Q: What does ωB97M-V/C-PCM//B3LYP-D4 give for the Si-O hydrolysis step in acidic wet etching of SiO2 (modeled by the Si(OH)3-OSiH3 cluster) with aqueous H3O⁺ (3 further explicit waters, etchant at 1 mol/L, associative path) (remark: this method missed its lab check; the change with temperature is unreliable; probably too high, as the hydronium must stay beside the bond)?
A: The log10 of the Eyring rate per bond in s⁻¹ (80 °C, 1 mol/L of etchant) is -1.3 and the log10 of the Eyring rate per bond in s⁻¹ (160 °C, 1 mol/L of etchant) is -0.6.

Q: What does r2SCAN on HSE06 geometries give for a pair made of an O-on-C substitution and an O-on-C substitution in 4H-carborundum in P63mc (4H polytype, charge -1, spin 1/2, on the hexagonal site of C and the hexagonal site of C, about C1 symmetry, nucleus: Si with 3 C at 1.94 to 1.98 Å and 1 Si at 2.35 Å, 2.9 Å from the atom with the most spin) (remark: the isotropic part lacks core polarization)?
A: The isotropic ²⁹Si hyperfine coupling a is -6.31 MHz and the axial ²⁹Si hyperfine coupling b (A∥ = a + 2b) is -8.60 MHz.

Task: estimate the r2SCAN on r2SCAN+rVV10 geometries result for a surface Ni atom (bonded to 6 Al and 4 Ni, and to Ti of the adsorbate; 0.2 Å below the adsorbate-free surface's top heavy atom) beside intact adsorbed TiCl4 on NiAl(110) (clean surface) (coverage 1.08 per nm²).
Answer: Bader charge of Ni (ground state) -2.08 e and Bader charge of Ni (with the core hole, counting its charge) -1.42 e

Q: What does r2SCAN+rVV10 give for a surface Hf atom (bonded to 6 O and H; 0.9 Å below the adsorbate-free surface's top heavy atom) beside reacted B2H6 (rearranged) on pristine (-111) facet of m-HfO2 (coverage 0.76 per nm²) (remark: other products may be lower)?
A: The shortest bond length Hf-O is 2.04 Å, the longest bond length Hf-O is 2.24 Å and the bond length Hf-H is 2.14 Å.